At the HSE06 hybrid DFT level, ScAgSe2 (space group P3m1) shows a D_calc of 5.381 g/cm³, a mean nearest-neighbour distance of 2.641 Å, a unit cell dimension a of 3.955 Å, a c lattice constant of 7.081 Å and a first-shell ⟨d⟩ at the Se site of 2.719 Å. In experiments on ScAgSe2 (orthorhombic, AgErSe2 type, P212121), the density is 5.33 g/cm³ (X-ray density).

According to HSE06 hybrid DFT, orthorhombic Mg2SnO4 (space group No. 74) has a D_calc of 4.813 g/cm³, a mean nearest-neighbour distance of 1.989 Å, a unit cell dimension a of 6.036 Å, a b lattice parameter of 12.31 Å, a c lattice constant of 8.592 Å and a mean distance between the tin site and the 4 closest atoms of 1.954 Å. In the lab, Mg2SnO4 (spinel, Fd-3m) shows a density of 4.864 g/cm³ (X-ray density).